DFT results

orthorhombic Nb3V2Cr (Cmmm, No. 65), (001) biaxial strain, ε = +3.6% / HSE06 / min. optical phonon freq. at Γ (imag. as negative): 103.5 cm^-1